Computed values

[DFT-r2SCAN] MgRu₅ (space group P-6m2): mean atomic volume = 14.0 Å^3/atom